Computed values

When the chromium vanadium chloride CrV2Cl6 in P-1, No. 2 is calculated with HSE, the theoretical energy band gap is 3.2 eV.
We ran r2SCAN+rVV10 on K4Au2SbP in Amm2 and found that its Sb 5p PDOS per atom integrated over occupied states is 4.4, its centre of gravity of the occupied Sb 5p states with respect to the top of the valence band is -1.46 eV, its P 3p PDOS per atom integrated over occupied states is 4.4 and its centre of gravity of the occupied P 3p states with respect to the top of the valence band is -1.75 eV.
When the rubidium silver uranium selenide RbAgUSe3 in Cmcm, No. 63 is calculated with HSE, the theoretical direct band gap is 2.04 eV.
We ran r²SCAN on intermetallic FeRh2Zn in P4/mmm, No. 123 and found that its highest spin moment in any atom-centred sphere is 3.46 μ_B.
When Co3Li4OF11 in P1, No. 1 is calculated with r2SCAN+U, the average Bader volume of Li is 3.1 Å^3, the average Bader volume of Co is 7.5 Å^3, the average Bader volume of O is 12.2 Å^3 and the average Bader volume of F is 13.3 Å^3.
We ran r²SCAN on intermetallic HfTaPd6 in P63/mmc, No. 194 and found that its ħω_p (intraband, unscreened) is 2.93 eV, its minimum unscreened ħω_p over polarizations is 2.32 eV, its lowest plasmon energy is 9.68 eV, its solar absorptance of an opaque sample is 44 %, its fraction of daylight transmitted by a 10-nm-thick film is 9 % and its width of the hyperbolic region is 0.00 eV.
When intermetallic NbFe4Ru in F-43m, No. 216 is calculated with r²SCAN, the average Bader volume of Nb is 13.8 Å^3, the average Bader volume of Fe is 11.8 Å^3 and the average Bader volume of Ru is 17.8 Å^3.
We ran r²SCAN on MoNi6Au in P4/mmm and found that its formation enthalpy is 0.0 eV atom⁻¹.
When YCuZrS4 in Imma is calculated with HSE, the theoretical direct band gap is 0.81 eV, the theoretical band gap with SOC is 0.81 eV and the theoretical lowest direct bandgap including spin-orbit interaction is 0.81 eV.
We ran r²SCAN on intermetallic La2Zn17 in R-3m, No. 166 and found that its Bader partial charge averaged over La sites is 1.39 e and its Bader partial charge averaged over Zn sites is -0.16 e.
We ran r²SCAN on the palladium gold oxide Pd3AuO6 in Cmmm, No. 65 and found that its minimum Pd–O interatomic distance is 1.96 angstrom and its minimum Au–O interatomic distance is 2.15 angstrom.
When the magnesium manganese titanium sulfide Mg2Mn3TiS8 in C2/m, No. 12 is calculated with r²SCAN, the 46 component of the elastic stiffness tensor in Voigt notation is 15.5 GPa.
When MgCrV(PO4)2F2 in P-1 is calculated with r2SCAN+U, the compression modulus is 105 GPa.
When MoCsHP2O9 in P21/c, No. 14 is calculated with r²SCAN, the unsigned quadrupole coupling constant (QCC) of Mo is 4.41 MHz, the highest nuclear quadrupole resonance frequency of molybdenum is 1.18 MHz, the principal component of the electric field gradient at the hydrogen site is 2.17 ×10²¹ V/m², the asymmetry parameter of the electric field gradient at H is 0.15, the unsigned quadrupole coupling constant (QCC) of H is 0.150 MHz and the highest nuclear quadrupole resonance frequency of hydrogen is 0.118 MHz.
We ran r²SCAN on the strontium magnesium ruthenium germanide SrMgRu2Ge2 in P4mm, No. 99 and found that its average imaginary part of the interband relative permittivity (800–2500 nm) is 20.
We ran r2SCAN shifted to the HSE06 gap on the barium strontium uranium oxide Ba2SrUO6 in R-3, No. 148 and found that its refractive index n (λ → ∞) is 1.93, its optical dielectric constant is 3.72, its n at 589 nm is 1.96, its Δn (long-wavelength limit) is 0.024, its 589 nm birefringence is 0.025 and its V-number is 36.